Simulation summary

We ran DFT (r2SCAN) on B2 TmCd and found that its DOS within ~0.4 eV of EF is 2.425 states/eV per atom, its degree of spin polarisation around EF is -77.49 % and its max. atomic spin moment ms is 1.476 μB.
When HfFePd6 (P63/mmc) is calculated with DFT (r2SCAN), the DOS within ~0.4 eV of EF is 0.448 states/eV per atom, the degree of spin polarisation around EF is -23.83 % and the max. atomic spin moment ms is 3.666 μB.
We ran DFT (r2SCAN) on the (110) surface of MnRuNiGa (F-43m) (4.1 Å film) (remark: doubtful) and found that its degree of spin polarisation around EF is 19.90 %.
We ran hybrid DFT (HSE06) on ordered Sn₀.₇₅Ge₀.₂₅S₁.₅Se₀.₂₅Te₀.₂₅ (Cm) and found that its calculated band-gap energy is 0.37 eV.